r²SCAN+rVV10 run on HgN2Br2 (C2/m) finished: V_zz at the Hg nucleus = -46.6 ×10²¹ V/m², asymmetry parameter η of the Hg EFG tensor = 0.09, unsigned quadrupole coupling constant (QCC) of Hg = 436 MHz, highest ν_NQR(Hg) = 218 MHz
r2SCAN meta-GGA run on FeB-type lanthanum monosilicide finished: shortest Si–Si bond length = 2.50 Å, NN La–Si separation = 3.16 Å